{"compound": "Ir Σ11(113) grain boundary with Cl substituted at the tight site in a 2-fold supercell", "method": "PET-MAD (a learned potential)", "per-defect segregation energy [eV]": 0.0237, "γ_GB [J/m²]": 0.466, "GB excess volume [Å]": 0.848}
{"compound": "(10-13) grain boundary in Ru with a vacancy at the expanded site", "method": "r2SCAN (our DFT code, relaxing)", "per-defect segregation energy [eV]": -0.241, "GB excess volume [Å]": 0.683, "specific grain boundary resistance [fΩ m²]": 0.6932}
{"compound": "Σ5 twist (100) grain boundary in Mo, second form, with S in hole 1", "method": "PET-MAD (a learned potential)", "per-defect segregation energy [eV]": -2.32, "γ_GB [J/m²]": 1.53, "GB excess volume [Å]": 0.372}
{"compound": "a (10-13) grain boundary in Ru, second form, with S for its roomy atom and S for its tight atom", "method": "r2SCAN (VASP, on a learned potential's structure, coarse mesh)", "per-defect segregation energy [eV]": -1.66, "γ_GB [J/m²]": -1.21}
{"compound": "a Σ27(115) grain boundary in Cu with C in hole 1, in a 4-fold cell", "method": "PET-MAD (a learned potential)", "per-defect segregation energy [eV]": -0.746, "γ_GB [J/m²]": 0.599, "GB excess volume [Å]": 0.217}
{"compound": "a Σ3(111) grain boundary in Mo with C in hole 1 and S for its tight atom", "method": "PET-MAD (a learned potential)", "per-defect segregation energy [eV]": -1.40, "GB excess volume [Å]": 1.05}
{"compound": "Σ9(114) grain boundary in Cu (structure 2) with S at interstitial site 2", "method": "PET-MAD (a learned potential)", "per-defect segregation energy [eV]": 0.161, "GB excess volume [Å]": 0.743}
{"compound": "Σ13(510) W GB with C_i at site 1 (2× cell)", "method": "PET-MAD (a learned potential)", "per-defect segregation energy [eV]": -2.94, "γ_GB [J/m²]": 1.30, "GB excess volume [Å]": 0.296}
{"compound": "(10-14) GB in Ru with C, O and C interstitials at sites 1, 2 and 3 respectively", "method": "r2SCAN meta-GGA", "per-defect segregation energy [eV]": -1.32, "γ_GB [J/m²]": -0.447, "GB excess volume [Å]": 0.796}
{"compound": "Σ17(334) grain boundary in Mo with its tight atom taken out, in a 2-fold cell", "method": "PET-MAD (a learned potential)", "per-defect segregation energy [eV]": -2.02, "γ_GB [J/m²]": 1.96, "GB excess volume [Å]": 0.187}
{"compound": "P-doped Mo Σ5(310) GB (tight-site substitution)", "method": "PET-MAD (a learned potential)", "per-defect segregation energy [eV]": -2.08, "GB excess volume [Å]": 0.772}
{"compound": "Σ9(114) Cu with O_i at GB site 1 and O_Cu at the loose GB site", "method": "r2SCAN (our DFT code, relaxing)", "per-defect segregation energy [eV]": -0.593, "γ_GB [J/m²]": 0.0103, "GB excess volume [Å]": 0.789}
{"compound": "Co Σ27(115) with H_i at sites 1 and 3 and P_Co at the tight GB site", "method": "PET-OMATPES (a learned potential)", "per-defect segregation energy [eV]": -0.428, "γ_GB [J/m²]": -0.0730, "GB excess volume [Å]": 0.812}
{"compound": "a Σ13(510) grain boundary in W with Cl in hole 1", "method": "PET-MAD (a learned potential)", "per-defect segregation energy [eV]": -2.89, "γ_GB [J/m²]": 0.413, "GB excess volume [Å]": 0.687}
{"compound": "Σ5(210) grain boundary in Cu (second structure) with C at interstitial site 2 and O substituted at the loose site", "method": "r2SCAN meta-GGA", "per-defect segregation energy [eV]": -0.806, "γ_GB [J/m²]": 0.202, "GB excess volume [Å]": 0.898, "specific grain boundary resistance [fΩ m²]": 0.5129}
{"compound": "C-doped Σ13(510) Mo grain boundary (interstitial positions 1 and 2 + tight substitutional position)", "method": "PET-MAD (a learned potential)", "per-defect segregation energy [eV]": -1.38, "γ_GB [J/m²]": -0.938, "GB excess volume [Å]": 0.832}
{"compound": "Σ3(111) W GB with O inserted in cavity 1", "method": "PET-MAD (a learned potential)", "per-defect segregation energy [eV]": -2.99, "GB excess volume [Å]": 0.431}
{"compound": "a Σ5(310) grain boundary in W with H in hole 1", "method": "PET-MAD (a learned potential)", "per-defect segregation energy [eV]": -1.05, "GB excess volume [Å]": 0.393}
{"compound": "a Σ3(111) grain boundary in Ir with C in hole 1, in a 2-fold cell", "method": "PET-MAD (a learned potential)", "per-defect segregation energy [eV]": -0.0723, "γ_GB [J/m²]": 0.00575, "GB excess volume [Å]": 0.526}
{"compound": "(20-21) grain boundary in ruthenium where F occupies void 1, C occupies void 3 and another F replaces the host atom at the spacious site", "method": "PET-MAD (a learned potential)", "per-defect segregation energy [eV]": -1.79, "GB excess volume [Å]": 1.31}
{"compound": "(10-14) grain boundary in Ru, second form, with C in hole 2 and C in hole 3 and C for its tight atom", "method": "r2SCAN (our DFT code, on a learned potential's structure, mesh ang: 32)", "per-defect segregation energy [eV]": -0.937, "γ_GB [J/m²]": 0.324}
{"compound": "Σ = 19 (116) grain boundary in W with B inserted into cavity 1", "method": "PET-MAD (a learned potential)", "per-defect segregation energy [eV]": -3.36, "γ_GB [J/m²]": 0.696, "GB excess volume [Å]": 0.402}
{"compound": "O-decorated Ru (10-11) grain boundary (interstitial sites 2 and 3 occupied)", "method": "r2SCAN meta-GGA", "per-defect segregation energy [eV]": -1.98, "γ_GB [J/m²]": -4.25, "GB excess volume [Å]": 1.41}
{"compound": "(21-30) ruthenium grain boundary decorated with an interstitial S atom in void 1 and a substitutional C atom on the dilated lattice site", "method": "r2SCAN meta-GGA", "per-defect segregation energy [eV]": -1.00, "γ_GB [J/m²]": 0.817, "GB excess volume [Å]": 1.01, "specific grain boundary resistance [fΩ m²]": 1.029}